Computed values

| Compound | Space group | Case | Functional | Result |
|---|---|---|---|---|
| Al$_{3}$Ni$_{7}$(010) | C2/m, monoclinic | 5.4 Å thick | MACE-MPA-0 (machine-learned potential) | surface energy 2.21 J m-2 |
| Zn$_{2}$Hg$_{3}$MgCd$_{2}$S$_{8}$ | C2, monoclinic | - | DFT (PBEsol) | harmonic average of the effective mass of holes over crystal directions 0.236 m0; E$_{mix}$ (ref. CdHg$_{2}$ZnS$_{4}$ and CdMg$_{2}$ZnS$_{4}$, both C2) -0.117 meV/atom |
| Ga$_{7}$Te$_{10}$ | R32, rhombohedral | C$_{Ga}$ center (site 1 of 3), substituted fraction x = 1/14 | r2SCAN meta-GGA | lattice parameter a 14.54 angstrom; lattice parameter c 17.63 angstrom; ⟨d$_{NN}$⟩ (dopant site, 4-fold coordination) 2.275 angstrom; volumetric strain based on volume per atom -2.902 % |
| Al$_{7}$Ti$_{6}$ | R-3m, rhombohedral | Ga$_{Al}$ center (6-fold site), substituted fraction x = 1/28 | MACE-MPA-0 (machine-learned potential) | substitution energy 0.04 eV |